InBiSbO₆ in P4₂nm, #102 / r²SCAN / Re(ε) at 633 nm: 5.2 / imaginary dielectric function ε2(633 nm): 0.69
Sc4Ag3Al in P4/mmm / r²SCAN / reflectance at 450 nm: 44 % / reflectance at 550 nm: 45 % / reflectance at 633 nm: 52 % / reflectance at 650 nm: 54 %
Sb₃AsTe₃ in R3̄m, #166 / r2SCAN+rVV10 / calculated E_gap: 0.0 eV
EuLi₄N₂ in I4₁/amd, #141 / r²SCAN / Im ε_inter at ħω = 3 eV: 3.5 / Im ε_inter at ħω = 5 eV: 4.4
GePTe in Pnna, #52 / r2SCAN+rVV10 / average volume per atom: 29 A^3/atom
InZr₃C in Cmcm, #63 / r²SCAN / Im ε_inter at ħω = 3 eV: 13 / Im ε_inter at ħω = 5 eV: 8.4
RhNiO₂ in R3̄m, #166 / r2SCAN+U / calculated E_gap: 0.0 eV
CoC₆O₂N₆H₈ in C2/m, #12 / r2SCAN+rVV10 shifted to the HSE06 gap / refractive index n (λ → ∞): 1.63 / electronic contribution to the dielectric constant: 2.67 / real part of the complex refractive index at 589 nm: 1.65 / static electronic birefringence: 0.366 / Δn(589 nm): 0.386 / Abbe value: 50
PdRhTa₆ in Pm3̄, #200 / r²SCAN / Im ε_inter at ħω = 3 eV: 16 / Im ε_inter at ħω = 5 eV: 9.5
La3NpP2N8 in P-3m1 / r²SCAN / mean Bader effective charge QB of La: 1.98 e / mean Bader effective charge QB of Np: 2.33 e / mean Bader effective charge QB of P: 3.54 e / mean Bader effective charge QB of N: -1.92 e
Ir₂ZrMg in P4/mmm, #123 / r²SCAN / Re(ε) at 633 nm: -4.6 / imaginary dielectric function ε2(633 nm): 25
SnGa₃Rh₂Ca₂ in Cm, #8 / r²SCAN / elastic stiffness constant C11: 79.6 GPa / elastic stiffness constant C12: 43.1 GPa / elastic stiffness constant C13: 33.7 GPa / elastic stiffness constant C22: 150 GPa / elastic stiffness constant C23: 80.6 GPa / elastic stiffness constant C33: 102 GPa
Ti4GaSi7 in I-4m2 / r²SCAN / free-carrier plasma frequency: 2.59 eV / RMS Fermi velocity: 3.72 ×10⁵ m/s / ρ·λ: 29.2 ×10⁻¹⁶ Ω m² / minimum unscreened plasma frequency: 1.78 eV / largest intraband plasma frequency: 2.91 eV / resistivity–mean free path product along the best axis: 23.5 ×10⁻¹⁶ Ω m²
Ga₅Gd₃O₁₂ in Ia3̄d, #230 / r²SCAN / average atomic basin volume of gadolinium from Bader analysis: 13.8 Å3 / average atomic basin volume of gallium from Bader analysis: 8.1 Å3 / average atomic basin volume of oxygen from Bader analysis: 12.9 Å3
AlTa₄C₃ in P6₃/mmc, #194 / r²SCAN / free-carrier plasma frequency: 3.55 eV / RMS Fermi velocity: 5.00 ×10⁵ m/s / ρ·λ: 20.5 ×10⁻¹⁶ Ω m² / minimum unscreened plasma frequency: 2.22 eV / largest intraband plasma frequency: 4.05 eV / resistivity–mean free path product along the best axis: 15.9 ×10⁻¹⁶ Ω m²
SnAlAu₄Cu₂ in R3̄m, #166 / r²SCAN / absolute value of the nuclear quadrupole coupling constant of aluminum: 1.46 MHz / highest Al NQR frequency: 0.438 MHz / principal EFG component Vzz at the Sn site: 6.11 ×10²¹ V/m² / EFG asymmetry (Sn): 0.00